First-principles data

r²SCAN+DMFT at 600 K, paramagnetic run on trigonal Al4 O9 V2 [P3̄c1] finished: maximum single-axis long-lived local moment of the paramagnetic phase from DMFT = 1.96 μ_B
r2SCAN run on orthorhombic B6 Mo2 V3 [Cmmm] finished: V/N = 9 A^3/atom
r2SCAN run on cubic Br1 Cs3 O1 [Pm3̄m] finished: mass per unit volume = 4.26 g/cm³, ΔE vs. competing phases = 73 meV/atom, cohesive energy E_c = 2.69 eV per atom
r2SCAN run on β-diniobium nitride (101̄0) [P3̄1m] finished: surface energy = 2.9 J/m2
r²SCANh run on zinc telluride finished: calculated lowest direct bandgap = 2.34 eV, mass per unit volume = 5.61 g/cm³, ΔE vs. competing phases = -428 meV/atom [expt.: band gap = 2.26 eV (298 K), density = 5.636 g/cm³ (zincblende)]
derived from VASP (r²SCAN) and from the RPA on formation and cohesion (on r²SCAN's orbitals) run on C14 HfAl2 [P63/mmc] finished: discrepancy in energy of formation between the random-phase approximation and the exchange-correlation functional = 0.086 eV per atom
r²SCAN+rVV10 run on monoclinic Ag2 S2 Se2 Sn1 Zn1 [C2] finished: calculated energy gap = 0.7 eV
r2SCAN run on monoclinic Al1 N3 Si1 Sr1 (100) [P2₁] finished: valence band maximum below the vacuum level = 3.6 eV
r2SCAN run on monoclinic Na₂S₄O₆·2H₂O [C2] finished: bulk modulus = 19 GPa
r2SCAN run on Fe2NiB [I-4] finished: G = 96 GPa, E-modulus = 251 GPa
r²SCAN+U run on monoclinic Li4 Mo3 O8 [C2] finished: G = 29 GPa, E-modulus = 78 GPa
AMSET (on r²SCAN's bands) run on BeZnSi2P4 [I-4] finished: electron mobility (μ_e) of the cell's absorber = 869.8 cm²/(V s), hole drift mobility in the PV cell = 403.0 cm²/(V s)